Computed values

- rhombohedral CaAg4As2 in R-3m, No. 166: DFT (r2SCAN) formation energy -0.35 eV per atom